Simulation summary

Formula & Symmetry & Case & Method & Remark & Result \\
\hline
cubic lead selenide & Fm-3m & cation-centered coherent twin boundary (CTB) on (111) & LDA on r2SCAN geometries & not checked against measurements & fault energy per unit area 193 mJ/m² \\
cubic copper & Fm-3m & (111) nanotwin three interplanar spacings thick, for the two interfaces together & PBEsol on r2SCAN geometries & not checked against measurements & fault energy per unit area 44.6 mJ/m² \\
hexagonal gallium nitride & P6$_3$mc & inversion boundary (IDB* model) with (10-10) boundary plane & LDA on r2SCAN geometries & not checked against measurements & fault energy per unit area 351 mJ/m² \\
C & Fd-3m & intrinsic stacking fault on (111), with 10×10²⁰ free electrons per cm³ & PBEsol on r2SCAN geometries & not checked against measurements & fault energy per unit area 296 mJ/m² \\
cubic ruthenium & Fm-3m & intrinsic stacking fault (ISF) on (111), ε$_{zz}$ = −3% (z ∥ plane normal), enthalpy at the corresponding fixed σ$_{zz}$ & LDA on r2SCAN geometries & not checked against measurements & fault energy per unit area -810 mJ/m² \\
cubic molybdenum & Im-3m & (112) coherent twin boundary, normal strain of +3% across the plane (positive = tensile), σ$_⊥$ held at the resulting value and its work included & RPBE on r2SCAN geometries & not checked against measurements & fault energy per unit area 455 mJ/m² \\
cubic zinc telluride & F-43m & intrinsic stacking fault (ISF) on (111), 2% in-plane biaxial tension (strain) & r²SCAN & not checked against measurements & fault energy per unit area 29.7 mJ/m² \\
SiC & P63mc & single Shockley stacking fault (4,2) on (0001), 6H polytype, Zhdanov numbers counted towards the Si face, under 3% tensile strain along the plane's normal, counting the work against that constant stress & r²SCAN & not checked against measurements & fault energy per unit area 2.1 mJ/m² \\
cubic aluminum antimonide & F-43m & intrinsic stacking fault (ISF) on (111) & LDA on r2SCAN geometries & - & fault energy per unit area 23.5 mJ/m² \\
cubic zinc selenide & F-43m & intrinsic stacking fault (ISF) on (111), 2×10²⁰ e⁻/cm³ in the conduction band & HSE06 on r2SCAN geometries & not checked against measurements & fault energy per unit area 15.2 mJ/m² \\
Y & P63/mmc & I2 stacking fault on (0001) & RPBE on r2SCAN geometries & not checked against measurements & fault energy per unit area 103 mJ/m² \\
cubic gallium phosphide & F-43m & intrinsic stacking fault (ISF) on (111), 2% biaxial compressive strain in the plane & HSE06 on r2SCAN geometries & not checked against measurements & fault energy per unit area 24.8 mJ/m² \\
hexagonal boron nitride & P6$_3$mc & deformation-type intrinsic stacking fault (I2) on (0001) & LDA on r2SCAN geometries & - & fault energy per unit area -227 mJ/m² \\
cubic tantalum & Im-3m & (112) coherent twin boundary, laterally displaced from the ideal geometry, in-plane biaxial strain ε = −2% & LDA on r2SCAN geometries & not checked against measurements & fault energy per unit area 285 mJ/m² \\
ZnO & P63mc & I1 stacking fault on (0001), under 3% tensile strain along the plane's normal, counting the work against that constant stress & PBEsol on r2SCAN geometries & not checked against measurements & fault energy per unit area 20.8 mJ/m² \\
GaSb & F-43m & intrinsic stacking fault on (111), under 2% tensile biaxial strain in the plane & LDA on r2SCAN geometries & not checked against measurements & fault energy per unit area 60.8 mJ/m² \\
hexagonal cadmium & P6$_3$/mmc & (10-11) coherent twin boundary, after in-plane rigid-body translation from the ideal configuration & LDA on r2SCAN geometries & not checked against measurements; the crystal is soft or unstable, so it depends on the cell's height & fault energy per unit area 122 mJ/m² \\
intrinsic (111) stacking fault in a random A1-type Al$_{0.917}$Li$_{0.083}$ solid solution & - & solute atoms not allowed to segregate & r²SCAN & this method missed its lab check & stacking-fault energy γ$_{SF}$ 143 mJ/m² \\
cubic cadmium telluride & F-43m & intrinsic stacking fault (ISF) on (111), 10×10²⁰ e⁻/cm³ in the conduction band & HSE06 on r2SCAN geometries & not checked against measurements; the cell has little or no gap & fault energy per unit area 17.4 mJ/m² \\
hexagonal indium nitride & P6$_3$mc & Holt IDB on the (10-10) plane, after in-plane rigid-body translation from the ideal configuration & HSE06 on r2SCAN geometries & not checked against measurements; the cell has little or no gap & fault energy per unit area 2285 mJ/m² \\
cubic aluminum arsenide & F-43m & (110) antiphase boundary, translated parallel to the fault from the ideal position, compressed 3% perpendicular to it at constant stress, mechanical work included & HSE06 on r2SCAN geometries & not checked against measurements & fault energy per unit area 969 mJ/m² \\
cubic gold & Fm-3m & (111) coherent twin boundary, ε$_{zz}$ = −3% (z ∥ plane normal), enthalpy at the corresponding fixed σ$_{zz}$ & PBEsol on r2SCAN geometries & not checked against measurements & fault energy per unit area 27.6 mJ/m² \\
BAs & F-43m & coherent twin boundary on (111), a rotation twin, under 3% tensile strain along the plane's normal, counting the work against that constant stress & PBEsol on r2SCAN geometries & not checked against measurements & fault energy per unit area -14.8 mJ/m² \\
intrinsic fault in the stacking of the (111) planes of a random zincblende Ga$_{0.667}$In$_{0.333}$As alloy & - & solute atoms not allowed to segregate & HSE06 on r2SCAN geometries & the same calculation in r2SCAN missed its lab check & stacking-fault energy γ$_{SF}$ 34.9 mJ/m² \\
cubic Cu$_3$Au & Pm-3m & complex stacking fault (CSF) on (111), fault vector 1/6[11-2] & r²SCAN & this method missed its lab check & fault energy per unit area 157 mJ/m² \\
cubic IrAl & Pm-3m & (110) antiphase boundary, nominal translation 1/2[1-11], laterally offset from the ideal structure, under 3% out-of-plane compression, accounting for work against that fixed stress & PBEsol on r2SCAN geometries & the same calculation in r2SCAN missed its lab check & fault energy per unit area 783 mJ/m² \\
intrinsic fault in the stacking of the (111) planes of a random zincblende ZnSe$_{0.75}$Te$_{0.25}$ alloy & - & solute atoms not allowed to segregate & r²SCAN & this method missed its lab check & stacking-fault energy γ$_{SF}$ 19.7 mJ/m² \\
cubic silver & Fm-3m & (111) coherent twin boundary, ε$_{zz}$ = −3% (z ∥ plane normal), enthalpy at the corresponding fixed σ$_{zz}$ & LDA on r2SCAN geometries & not checked against measurements & fault energy per unit area 18.0 mJ/m² \\
the intrinsic stacking fault on (111) in a random zinc-blende Cd0.5Zn0.5Te alloy & - & without segregation & r²SCAN & this method missed its lab check & stacking-fault energy γ$_{SF}$ 13.5 mJ/m² \\
intrinsic (111) stacking fault in a random A1-type Cu$_{0.75}$Pt$_{0.25}$ solid solution & - & solute atoms not allowed to segregate & r²SCAN & this method missed its lab check & stacking-fault energy γ$_{SF}$ 65.9 mJ/m² \\
tetragonal CuAu & P4/mmm & (111) antiphase boundary, fault vector 1/2[10-1] & PBEsol on r2SCAN geometries & the same calculation in r2SCAN missed its lab check & fault energy per unit area 61.5 mJ/m² \\
cubic indium antimonide & F-43m & intrinsic stacking fault (ISF) on (111) & LDA on r2SCAN geometries & - & fault energy per unit area 37.4 mJ/m² \\